Calculated properties

## CInTi2 MAX phase, at 5 GPa
GGA-PBEsol results
electron-phonon resistivity at 300 K: 10.6 uOhm cm
experiment: CInTi2 (P63/mmc) at ambient pressure: resistivity 20 μΩ cm (300 K)